| compound | symmetry | case | theory | remark | result |
|---|---|---|---|---|---|
| MFM capacitor at V = 0 (film: Pca21 ZrO₂ (001), both electrodes: W (110)) | - | 8 cation planes thick, bcc W strained to fit the film, abrupt single-domain model, polarization counted from cubic fluorite, with 1/2 O added for each outermost cation at its top interface, polarized toward the top interface, at the interface that the polarization points away from | r2SCAN+rVV10 | not checked against measurements | density of atomic contacts across the interface between film-side O and electrode-side W 17.5 per nm²; shortest O(film)–W(electrode) distance 2.04 Å; average O(film)–W(electrode) contact distance 2.16 Å; density of atomic contacts across the interface between film-side Zr and electrode-side W 28.8 per nm²; shortest Zr(film)–W(electrode) distance 2.97 Å; average Zr(film)–W(electrode) contact distance 3.44 Å |
| gaseous AlH2Et | - | name: ethyldihydridoaluminium | binary-encounter-Bethe (BEB) theory on G0W0 levels//ωB97X-D3(BJ) | not checked against measurements | total cross section for ionization by electron impact at 12 eV 0.392 Å²; total cross section for ionization by electron impact at 15 eV 1.67 Å²; total cross section for ionization by electron impact at 20 eV 4.34 Å²; total cross section for ionization by electron impact at 30 eV 7.77 Å²; total cross section for ionization by electron impact at 50 eV 10.1 Å²; total cross section for ionization by electron impact at 70 eV 10.3 Å² |
| hydroxylated w-ZnO(0001) with a bridging OH coverage of 5.6 nm⁻² | - | C atom (bonded to 3 H and C; C-C 1.50 Å) of intact adsorbed acetylacetone (enol), θ = 0.92 nm⁻² | PBEsol ΔSCF on r2SCAN+rVV10 geometries | not checked against measurements; the slab has an unscreened polarization field; at best metastable, as a reacted form is lower; a bond of the surface opens | ΔEB(C 1s) relative to C bound to 3 H and C (non-H neighbor at 1.50 Å) in the free Hacac molecule -2.48 eV |
| the reaction cyclo[CH(SiI)CHCHCHCH]* → cyclo[CH(Si)CHCHCHCH]* + I* on Si/Ti-terminated Ti5Si3(0001) | - | - | optB88-vdW//rev-vdW-DF2 | not checked against measurements; the program warned about an electronic state | reaction energy with each species adsorbed separately -1.18 eV |
| CH₃CCH on Ir(100) | - | - | RPBE//rev-vdW-DF2 | the same calculation in rev-vdW-DF2 missed its lab check on binding energies | harmonic Gibbs free energy of adsorption at 10 Pa and 200 °C -1.40 eV; harmonic Gibbs free energy of adsorption at 10 Pa and 300 °C -1.13 eV; harmonic Gibbs free energy of adsorption at 10 Pa and 400 °C -0.86 eV |
| bare monoclinic HfO2(001) | - | surface O atom (bonded to 2 Hf; level with the adsorbate-free surface's top heavy atom) beside intact adsorbed SiMe2(NMe2)2, coverage 0.95 per nm² | r2SCAN ΔSCF on r2SCAN+rVV10 geometries | its lab check passed, but had no case like this; the surface is metastable, as it has a lower form; a bond of the surface opens | O 1s BE (vs. E_vac of the adsorbate-free surface, one-point calibration to experiment) 534.96 eV; O 1s CLS relative to the substrate component -1.09 eV; O 1s CLS in the initial-state approximation, relative to the substrate peak -1.06 eV; screening component of the substrate-referenced oxygen 1s binding-energy shift -0.03 eV |
| Al(NMe2)3 adsorbed on bare monoclinic ZrO2(-111) | - | coverage 0.75 per nm², intact | r2SCAN+rVV10 | - | Bader charge on the adsorbate (net, positive for electron loss) 0.20 e; adsorbate-induced shift of the vacuum level -0.33 eV |
| alpha-Ge | - | nearest-neighbor Va_Ge–Liᵢ pair, net magnetization 2 μB (q = -1), 1 μB (q = -2) | HSE06 | the spin is unsure; less sure for a partly filled level; depends on the cell's size | trap level Et − Ev (2−/−) 0.28 eV; trap depth Ec − Et (2−/−) 0.52 eV |
| ZB InP | - | nearest-neighbor C_P–Va_P pair, charge +1, spin 1/2, about Cs symmetry, nucleus: In with 3 P at 2.53 to 2.54 Å, with the most spin | PBEsol on HSE06 geometries | this charge is never the stable one | site spin magnetisation (Voronoi-cell integration) 0.248 electrons |
| CH₂CCH₂ on Si-terminated NiSi₂(111) with 5.2 preadsorbed CH₃ per nm² | - | surface cell area 1.15 nm² | rev-vdW-DF2 | - | nearest surface Si distance from adsorbate C 1.95 Å; nearest surface Ni distance from adsorbate C 2.09 Å; length of the C–H bond in the adsorbed state 1.10 Å; C–C bond length in the adsorbate 1.51 Å |
| orthorhombic MgZnO₂ | No. 26 | Er_Zn, ordered alloy | DD-RSH-CAM | - | shortest Er–O bond length, q = +1 2.11 Å; off-center displacement of Er (charge state +1) 0.10 Å |
| clean Si(001)-2×1 with a top layer of P | - | neutral In atom on Si's site, 2.36 nm² supercell | rev-vdW-DF2//r2SCAN+rVV10 | r2SCAN+rVV10 missed its lab check | E_seg from layer 9 to layer 2, negative if favourable -1.13 eV; segregation energy from the ninth atomic layer to the third atomic layer (between the dimer rows), negative if favorable -0.77 eV; segregation energy from the ninth atomic layer to the fourth atomic layer (between the dimer rows), negative if favorable -0.51 eV; layer-9-to-layer-4 segregation energy at an under-row site, negative for favourable segregation 0.26 eV; E_seg from layer 9 to layer 6, negative if favourable -0.06 eV |